Simulation summary

We ran PBE0@PBE on SnPbBiSbO₄Cl₂ [Amm2, no. 38] (superlattice period 1 + 1) and found that its calculated band gap is 3.6 eV.